compound  case  functional  remark  energy difference from the polar Pca2_1 phase, E − E(Pca2_1) [meV per formula unit]
ZrO2 in the tetragonal P42/nmc structure with Ho replacing 18.8% of the cations, charge-balanced by vacancies on 4.69% of the O sites  cell and ions relaxed to zero stress, single Zr26Ho6O61 SQS cell  DFT-r2SCAN  the same calculation in r2SCAN+rVV10 missed its lab check; the polar phase is strongly distorted; a more distorted form of the stress-free polar phase is lower; the tetragonal cell has distorted in this method; nearer to cubic than to tetragonal  -65.7